Computed values

* tetragonal Ag5AuTe8 in I-4, neutral Ag-site vacancy (V_{Ag}) (next to 4 Te), 28-atom cell, from the pure elements: r²SCAN formation enthalpy 0.42 eV
* rhombohedral BCa2Ir in R3m, neutral Ir-site vacancy (V_{Ir}), 28-atom cell, from the pure elements: GGA-PBEsol formation enthalpy 2.34 eV
* monoclinic Ir3Y in C2/m, neutral Ir-site vacancy (V_{Ir}) (site 1 of 3), 36-atom cell, Y-rich: PET-OMat-S (machine-learned potential) formation enthalpy 1.03 eV
* orthorhombic Se3TaTeW in Imm2, neutral Se on the Te site (Se_{Te}), 24-atom cell, from the pure elements: HSE06 (remark: doubtful: it includes the strain energy of another functional's geometry) formation enthalpy -0.70 eV
* Hf6TiC5N2 in Cm, neutral Hf vacancy (site 4 of 6), 42-atom cell, from the pure elements: GGA-PBEsol formation enthalpy 9.20 eV
* trigonal Bi2KRbSn2 in P3m1, neutral Bi-site vacancy (V_{Bi}) (site 1 of 2), 24-atom cell, from the pure elements: r2SCAN+rVV10 (remark: doubtful) formation enthalpy 1.97 eV
* Sr2LaRh in Cm, neutral La interstitial, 36-atom cell, from the pure elements: PET-OMAD-S (machine-learned potential) formation enthalpy 0.38 eV
* tetragonal O6SbScSr2 in I4/m, neutral Sr-site vacancy (V_{Sr}), 30-atom cell, from the pure elements: MACE-MPA-0 (machine-learned potential) formation enthalpy 8.25 eV
* Ti2CoNi2Si4 in P3m1, neutral Ni-on-Co antisite, 36-atom cell, from the pure elements: r2SCAN+rVV10 formation enthalpy -0.33 eV
* LiH2SeI in Pmma, neutral Li vacancy, 40-atom cell, from the pure elements: GGA-PBEsol formation enthalpy 3.15 eV
* Cd2Zn2S3Se in Amm2, neutral Se-on-S antisite (site 1 of 2), 32-atom cell, from the pure elements: SevenNet-0 (machine-learned potential) formation enthalpy 0.12 eV
* cubic Ca6Mg2N in Fm-3m, neutral Ca-site vacancy (V_{Ca}), 36-atom cell, from the pure elements: rev-vdW-DF2 (remark: doubtful: it includes the strain energy of another functional's geometry) formation enthalpy 1.37 eV
* tetragonal Pb2SSe in P4/nmm, neutral Se on the Pb site (Se_{Pb}) (next to 5 S and 1 Se), 32-atom cell, from the pure elements: HSE06 (remark: doubtful: it includes the strain energy of another functional's geometry) formation enthalpy 3.29 eV
* hexagonal Cu6GaZn in P-6m2, neutral H at an interstitial site (H_{i}), 24-atom cell, from the pure elements: mBEEF (remark: doubtful: it includes the strain energy of another functional's geometry) formation enthalpy 1.02 eV
* Sr3Mg4Y in P4/mmm, neutral Sr-on-Y antisite, 32-atom cell, from the pure elements: SevenNet-0 (machine-learned potential) formation enthalpy 0.11 eV
* tetragonal Pd6WZn in P4/mmm, neutral W-site vacancy (V_{W}), 32-atom cell, from the pure elements: r²SCAN formation enthalpy 0.87 eV